Calculated properties

Q: What does mBEEF give for the (0 0 1) Pt8In surface (I4/mmm, #139) (film 3.9 angstroms in thickness) (remark: doubtful: it includes the strain energy of another functional's geometry)?
A: The γ_surf is 1.83 J m-2.

Task: estimate the DFT-r2SCAN result for the (010) surface of Sc3As2S (Immm) (10.7 Å film).
Answer: γ_surf 0.68 J m-2